Computed values

Formula & Space group & Case & Method & Remark & Result \\
\hline
ordered LiTa0.5Nb0.5O3 & R-3 & -1.5% uniaxial strain along [11-20] & DFT-PBEsol & - & strain energy 1.832 meV atom⁻¹; uniaxial stress (tension positive) -3.321 GPa \\
ordered Zn0.5Cd0.5Se0.25Te0.75 & R3m & -3.6% biaxial strain in the (0001) plane & Stillinger-Weber (force field) & - & strain energy 22.02 meV atom⁻¹; mean biaxial stress (tension positive) -3.467 GPa \\
ordered Rb0.6Na0.4Br & I4/mmm & +3% biaxial strain in the (001) plane & DFT-PBE & - & strain energy 5.908 meV atom⁻¹; mean biaxial stress (tension positive) 0.764 GPa \\
SiGe3 & P-4m2 & -1% biaxial strain in the (001) plane & DFT-PBE & doubtful: it includes the strain energy of another functional's geometry & strain energy 9.754 meV atom⁻¹ \\
InScZnO4 & R3m & +3% uniaxial strain along [1-100], other dimensions held & DFT-PBEsol & - & strain energy 7.418 meV atom⁻¹; uniaxial stress (tension positive) 6.772 GPa \\
ordered Sn0.5Si1.5GeC & Pm & +1.6% biaxial strain in the (010) plane & SevenNet-0 (machine-learned potential) & - & strain energy 4.442 meV atom⁻¹; mean biaxial stress (tension positive) 2.648 GPa \\
AlN & F-43m & +2.4% uniaxial strain along [111], other dimensions held & PW91 & - & strain energy 8.091 meV atom⁻¹; uniaxial stress (tension positive) 9.930 GPa \\
Y2Sc2InN5 & I4mm & +1% biaxial strain in the (001) plane & DFT-PBE & - & strain energy 2.575 meV atom⁻¹; mean biaxial stress (tension positive) 3.050 GPa \\
ordered PbTe0.5S0.5 & R-3m & +3% biaxial strain in the (0001) plane, other dimensions held & DFT-PBE & - & strain energy 16.40 meV atom⁻¹; mean biaxial stress (tension positive) 2.681 GPa \\
AuTe2I & Pmma & +2.4% biaxial strain in the (001) plane & SCAN & - & strain energy 7.779 meV atom⁻¹; mean biaxial stress (tension positive) 1.658 GPa \\
ordered Ga0.5Al0.5As0.5Sb0.5 & P3m1 & +3.6% uniaxial strain along [1-100], other dimensions held & PBE+D3 & - & strain energy 10.18 meV atom⁻¹; uniaxial stress (tension positive) 3.373 GPa \\
SrPbTiSnO6 & Pmm2 & -3% biaxial strain in the (001) plane & MACE-MPA-0 (machine-learned potential) & - & strain energy 18.48 meV atom⁻¹; mean biaxial stress (tension positive) -5.590 GPa \\
MnGeO3 ilmenite & - & +2.4% biaxial strain in the (0001) plane & DFT-PBEsol & doubtful & strain energy 12.70 meV atom⁻¹ \\
Fe3Li3Se4 & Cm & -1.5% biaxial strain in the (001) plane & SevenNet-l3i5 (machine-learned potential) & doubtful: it relaxed to a cell whose proportions differ from the given one's by over 8% & strain energy 1.859 meV atom⁻¹; mean biaxial stress (tension positive) -1.010 GPa \\
InBP2 & R3m & +2.4% biaxial strain in the (0001) plane, other dimensions held & DFT-PBEsol & - & strain energy 10.11 meV atom⁻¹; mean biaxial stress (tension positive) 3.802 GPa \\
Ga2Al4As3Sb3 & Cm & -1.5% biaxial strain in the (100) plane & PET-OMAD-S (machine-learned potential) & - & strain energy 3.090 meV atom⁻¹; mean biaxial stress (tension positive) -1.303 GPa \\